DFT results

- rock-salt CsBr (Fm-3m): MS2 (remark: doubtful: it includes the strain energy of another functional's geometry) energy relative to the CsCl type structure -11.57 meV/atom